With SevenNet-l3i5+D3(BJ) (machine-learned potential), we obtain for Hf2N2O [P-1, No. 2] an energy relative to the P2/c order of -0.175 meV/atom.